4H-carborundum in P6_3mc, Pd_C defect, 2b site, 4-fold coordinated by Si, average neighbour distance 1.88 Å, at the chemical potentials giving the lowest formation energy, μ_Pd = -1.02 eV and μ_C = -0.59 eV referenced to the elements | r²SCAN with HSE06 band edges (remark: not converged with the cell's size; not checked against measurements) | formation energy E_f of the defect with charge +2 for a Fermi level at the top of the valence band 2.03 eV | formation energy E_f of the defect with charge +1 for a Fermi level at the top of the valence band 3.78 eV | formation energy E_f of the defect with charge 0 for a Fermi level at the top of the valence band 6.02 eV | formation energy E_f of the defect with charge -1 for a Fermi level at the top of the valence band 9.16 eV | formation energy E_f of the defect with charge -2 for a Fermi level at the top of the valence band 12.68 eV | formation energy (EF = Eg/2) 5.17 eV
alpha-tin(II) oxide in P4/nmm, P_O defect, dopant-favourable growth limit, (Δμ_P, Δμ_O) = (-1.46, -2.93) eV with respect to the elements | r²SCAN+rVV10 with HSE06 band edges + a hydrogenic model with r²SCAN's band mass (remark: an unsure finite-size correction; not converged with the cell's size; not checked against measurements) | formation energy E_f of the defect with charge 0 for a Fermi level at the top of the valence band 3.58 eV
2H-moly disulfide, Li_i defect, best-case growth conditions for incorporation, μ_Li = -1.65 eV with the elemental standard state as zero | r²SCAN+rVV10 with HSE06 band edges (remark: a lower state may be missing; not checked against measurements) | formation energy E_f of the defect with charge +1 for a Fermi level at the top of the valence band -0.29 eV | formation energy (EF = Eg/2) 0.45 eV
YAG (yttrium aluminium garnet), B_Y defect, dopant-favourable growth limit, (Δμ_B, Δμ_Y) = (-5.15, -8.43) eV with respect to the elements | r²SCAN with HSE06 band edges (remark: not checked against measurements) | formation energy E_f of the defect with charge +2 for a Fermi level at the top of the valence band 2.77 eV | formation energy E_f of the defect with charge 0 for a Fermi level at the top of the valence band 3.67 eV | formation energy E_f of the defect with charge -1 for a Fermi level at the top of the valence band 9.57 eV | formation energy E_f of the defect with charge -2 for a Fermi level at the top of the valence band 15.48 eV | formation energy (EF = Eg/2) 3.67 eV